nitrogen (N) (space group P4₂/mnm, no. 136), under 2 GPa by rVV10 (remark: doubtful: two programs disagree under rVV10) → cell volume per atom 15.7 A^3/atom
Ti₂VPtN (space group P4/mmm, no. 123), -1% isotropic strain within the (110) plane by vdW-DF-C09 → cell volume per atom 12.7 A^3/atom
Na2CdSiSe4 (space group I-42m) by PBE0 → cell volume per atom 28.1 A^3/atom
La₂OsRhSi₄ (space group Amm2, no. 38), [100] axis strained uniaxially by -2% by r2SCAN meta-GGA → cell volume per atom 18.9 A^3/atom
Fe₇Ni₂ (space group P3̄m1, no. 164), +1.2% isotropic strain within the (0001) plane by r2SCAN meta-GGA → electronic density of states near the Fermi level (within about 0.2 eV) 0.612 states/eV per atom, spin polarisation near the Fermi level -54.26 %, largest atomic spin magnetic moment 3.040 Bohr magnetons, orbital magnetic moment of the most magnetic element 0.049 Bohr magnetons, strain-induced change in total energy 3.936 meV/atom, mean in-plane stress σ_∥ (positive = tensile) 4.509 GPa
VMo₅Si₂ (space group P4̄m2, no. 115) by HSE06 hybrid DFT → calculated VBM–CBM gap 0.00 eV
Zr₈Co₆PdPt (space group P2/m, no. 10) by TM (remark: doubtful: it includes the strain energy of another functional's geometry) → heat of formation -0.38 eV per atom
C₄H₉NO₂Se (space group P1̄, no. 2), under 6 GPa by rVV10 (remark: doubtful: the cell isn't fully relaxed) → directional harmonic mean hole mass ⟨1/m_h*⟩⁻¹ 2.776 m₀